Pt$_2$NiPdSe$_8$ (P$\bar{1}$), constrained to the Pt$_2$NiPdS$_8$ lattice by rVV10 => computed band gap 0.00 eV